According to DFT-r2SCAN, Cu2Ag3Se4 (#2) has a mean Ag Bader volume of 20.9 Å3, a mean Cu Bader volume of 13.2 Å3 and a mean Se Bader volume of 26.9 Å3.
At the DFT-r2SCAN level, Ti2Ge (P63/mmc) shows a mean Ti Bader volume of 12.2 Å3 and a mean Ge Bader volume of 22.5 Å3.
According to DFT-r2SCAN, Rb6IF12 (#148) has a mean Rb Bader volume of 27.4 Å3, a mean I Bader volume of 12.1 Å3 and a mean F Bader volume of 19.1 Å3.
According to DFT-r2SCAN, NiDySi2 (#63) has a mean Dy Bader volume of 15.7 Å3, a mean Ni Bader volume of 14.7 Å3 and a mean Si Bader volume of 16.8 Å3.
At the DFT-r2SCAN level, SrNb2O11P2 (#166) shows a mean Sr Bader volume of 17.7 Å3, a mean Nb Bader volume of 8.9 Å3, a mean P Bader volume of 2.8 Å3 and a mean O Bader volume of 16.0 Å3.
According to DFT-r2SCAN, Ga9CoCe2Ge2 (#129) has a mean Ce Bader volume of 20.6 Å3, a mean Co Bader volume of 14.1 Å3, a mean Ga Bader volume of 18.2 Å3 and a mean Ge Bader volume of 21.7 Å3.
According to r2SCAN+U, Tl5Np2Cl12 (P1) has a mean Tl Bader volume of 34.0 Å3, a mean Np Bader volume of 20.0 Å3 and a mean Cl Bader volume of 34.5 Å3.
At the DFT-r2SCAN level, Zn4Au2Ba (#62) shows a mean Ba Bader volume of 26.8 Å3, a mean Au Bader volume of 26.3 Å3 and a mean Zn Bader volume of 16.1 Å3.
At the r2SCAN+U level, V5SbP6O24 (#1) shows a mean V Bader volume of 8.5 Å3, a mean Sb Bader volume of 16.1 Å3, a mean P Bader volume of 2.8 Å3 and a mean O Bader volume of 14.7 Å3.
According to DFT-r2SCAN, NiHoGe (#62) has a mean Ho Bader volume of 15.6 Å3, a mean Ni Bader volume of 15.9 Å3 and a mean Ge Bader volume of 20.3 Å3.
At the DFT-r2SCAN level, Dy2Ni3Si5 (Ibam) shows a mean Dy Bader volume of 15.2 Å3, a mean Ni Bader volume of 14.2 Å3 and a mean Si Bader volume of 15.0 Å3.
At the DFT-r2SCAN level, Ru8Ca3SrBa12O36 (#164) shows a mean Ba Bader volume of 23.5 Å3, a mean Sr Bader volume of 15.6 Å3, a mean Ca Bader volume of 10.5 Å3, a mean Ru Bader volume of 9.6 Å3 and a mean O Bader volume of 13.6 Å3.
According to r2SCAN+rVV10, UBa4S6 (#167) has a mean Ba Bader volume of 27.6 Å3, a mean U Bader volume of 19.0 Å3 and a mean S Bader volume of 32.8 Å3.
At the DFT-r2SCAN level, Mn2CaAs2 (#164) shows a mean Ca Bader volume of 14.1 Å3, a mean Mn Bader volume of 14.8 Å3 and a mean As Bader volume of 32.0 Å3.
At the DFT-r2SCAN level, Ti2PdAl (Cmmm) shows a mean Ti Bader volume of 11.8 Å3, a mean Pd Bader volume of 22.4 Å3 and a mean Al Bader volume of 17.2 Å3.
At the DFT-r2SCAN level, Ru2ZrHf3 (#123) shows a mean Hf Bader volume of 16.0 Å3, a mean Zr Bader volume of 20.3 Å3 and a mean Ru Bader volume of 21.8 Å3.
At the DFT-r2SCAN level, NdFeSi2 (Cmcm) shows a mean Nd Bader volume of 19.1 Å3, a mean Fe Bader volume of 13.8 Å3 and a mean Si Bader volume of 19.1 Å3.
According to DFT-r2SCAN, Al4Pd2Y (#62) has a mean Y Bader volume of 15.4 Å3, a mean Pd Bader volume of 30.9 Å3 and a mean Al Bader volume of 11.0 Å3.
According to r2SCAN+rVV10, AgTlLiCl5 (#15) has a mean Li Bader volume of 3.7 Å3, a mean Tl Bader volume of 17.6 Å3, a mean Ag Bader volume of 22.0 Å3 and a mean Cl Bader volume of 30.2 Å3.
At the DFT-r2SCAN level, MnHf3Se6 (R-3) shows a mean Mn Bader volume of 12.3 Å3, a mean Hf Bader volume of 13.5 Å3 and a mean Se Bader volume of 29.4 Å3.
At the r2SCAN+rVV10 level, C18H14ClNO3 (#4) shows a mean C Bader volume of 9.5 Å3, a mean H Bader volume of 6.5 Å3, a mean O Bader volume of 16.9 Å3, a mean N Bader volume of 12.2 Å3 and a mean Cl Bader volume of 29.4 Å3.
According to DFT-r2SCAN, Ru2Dy3Ge3 (#63) has a mean Dy Bader volume of 17.3 Å3, a mean Ru Bader volume of 21.6 Å3 and a mean Ge Bader volume of 21.4 Å3.
According to r2SCAN+rVV10, Rh2AsTe (#99) has a mean Rh Bader volume of 18.2 Å3, a mean As Bader volume of 22.3 Å3 and a mean Te Bader volume of 28.4 Å3.
At the DFT-r2SCAN level, Ca2IrPt3Al4 (P-4m2) shows a mean Ca Bader volume of 13.3 Å3, a mean Ir Bader volume of 28.1 Å3, a mean Pt Bader volume of 33.8 Å3 and a mean Al Bader volume of 7.0 Å3.